Calculated properties

According to r2SCAN+rVV10//rev-vdW-DF2, the reaction Rh(s) + RhF6(g) → 2 RhF3(s) (remark: this method missed its lab check, putting depositions too far uphill) has an E_elec(products) − E_elec(reactants) of -5.12 eV, a Gibbs free energy change at 200 °C for gaseous reactants and products each at 1 bar of -3.97 eV, a Gibbs free energy change at 300 °C for gaseous reactants and products each at 1 bar of -3.75 eV and a Gibbs free energy change at 400 °C for gaseous reactants and products each at 1 bar of -3.53 eV. According to optB88-vdW//rev-vdW-DF2, the reaction Ta(N(CH3)2)5(g) + 2/3 Si3H8(g) → TaSi2(s) + 5 CH3NCH2(g) + 31/6 H2(g) (remark: this method missed its lab check, putting depositions too far uphill) has an E_elec(products) − E_elec(reactants) of 5.70 eV, a Gibbs free energy change at 200 °C for gaseous reactants and products each at 1 bar of -0.92 eV, a Gibbs free energy change at 300 °C for gaseous reactants and products each at 1 bar of -2.08 eV and a Gibbs free energy change at 400 °C for gaseous reactants and products each at 1 bar of -3.26 eV. According to rev-vdW-DF2, the reaction Ir(CH2CHCH2)3(g) → Ir(s) + 3 CH2CCH2(g) + 3/2 H2(g) (remark: this method missed its lab check, putting depositions too far uphill) has an E_elec(products) − E_elec(reactants) of 3.36 eV, a Gibbs free energy change at 200 °C for gaseous reactants and products each at 1 bar of 0.15 eV, a Gibbs free energy change at 300 °C for gaseous reactants and products each at 1 bar of -0.41 eV and a Gibbs free energy change at 400 °C for gaseous reactants and products each at 1 bar of -0.97 eV. According to rev-vdW-DF2, the reaction Ru(C6H6)(chd)(g) + 6 N2H4(g) → Ru(s) + 12 HCN(g) + 13 H2(g) (chd: 1,3-cyclohexadiene) (remark: this method missed its lab check, putting depositions too far uphill) has an E_elec(products) − E_elec(reactants) of 13.39 eV, a Gibbs free energy change at 200 °C for gaseous reactants and products each at 1 bar of -2.51 eV, a Gibbs free energy change at 300 °C for gaseous reactants and products each at 1 bar of -5.07 eV and a Gibbs free energy change at 400 °C for gaseous reactants and products each at 1 bar of -7.66 eV. According to r2SCAN+rVV10//rev-vdW-DF2, the reaction 3 CoSi(s) + Si3H8(g) → 3 CoSi2(s) + 4 H2(g) (remark: not checked against measurements) has an E_elec(products) − E_elec(reactants) of -1.46 eV, a Gibbs free energy change at 200 °C for gaseous reactants and products each at 1 bar of -2.92 eV, a Gibbs free energy change at 300 °C for gaseous reactants and products each at 1 bar of -3.19 eV and a Gibbs free energy change at 400 °C for gaseous reactants and products each at 1 bar of -3.47 eV. According to optB88-vdW//rev-vdW-DF2, the reaction 11/3 TiSi2(s) + Ti(N(CH3)2)4(g) → 22/3 SiC(s) + 2/3 TiC(s) + 4 TiN(s) + 12 H2(g) (remark: this method missed its lab check, putting depositions too far uphill) has an E_elec(products) − E_elec(reactants) of -10.24 eV, a Gibbs free energy change at 200 °C for gaseous reactants and products each at 1 bar of -18.06 eV, a Gibbs free energy change at 300 °C for gaseous reactants and products each at 1 bar of -19.14 eV and a Gibbs free energy change at 400 °C for gaseous reactants and products each at 1 bar of -20.25 eV. At the r2SCAN+rVV10//rev-vdW-DF2 level, the reaction Pt(CH3)3Cp(g) + SiH3N(CH3)2(g) → PtSi(s) + CpH(g) + CH3NCH2(g) + 3/2 C2H4(g) + 3 H2(g) (remark: this method missed its lab check, putting depositions too far uphill) shows an E_elec(products) − E_elec(reactants) of 0.51 eV, a Gibbs free energy change at 200 °C for gaseous reactants and products each at 1 bar of -2.67 eV, a Gibbs free energy change at 300 °C for gaseous reactants and products each at 1 bar of -3.22 eV and a Gibbs free energy change at 400 °C for gaseous reactants and products each at 1 bar of -3.77 eV. At the RPBE//rev-vdW-DF2 level, the reaction Ni(dmap)2(g) + 2 SiH3CH3(g) → NiSi2(s) + CH3N(CH3)CH2C(CH3)O(g) + CH3NCH2(g) + HCHO(g) + C2H2(g) + 5 H2(g) + 2 CH3(g) (dmap: 1-dimethylamino-2-propoxide) (remark: this method missed its lab check, putting depositions too far uphill) shows an E_elec(products) − E_elec(reactants) of 7.16 eV, a Gibbs free energy change at 200 °C for gaseous reactants and products each at 1 bar of 0.30 eV, a Gibbs free energy change at 300 °C for gaseous reactants and products each at 1 bar of -0.90 eV and a Gibbs free energy change at 400 °C for gaseous reactants and products each at 1 bar of -2.11 eV.